DFT results

Crystal  Case  Method  Remark  log10(equilibrium coverage) of the molecularly adsorbed species at 250 °C, as a fraction of sites and with reactions neglected
methyl-functionalized amorphous SiO2 (model of SiOCH) with 2.8 Si-CH3/nm² and 1.4 OH/nm²  (benzene)(1,3-cyclohexadiene)ruthenium adsorbed on a full inhibitor layer of acetic acid (bound by AcOH + OH* → C2H3O2* + H2O; 0.7 per nm²), 1.45 nm² cell, gas at 10 Pa  transition-state theory on optB88-vdW//r2SCAN+rVV10  not checked against measurements; one patch of a glass that a learned potential made; the slab may have a lower form; with estimated vibrations  -7.2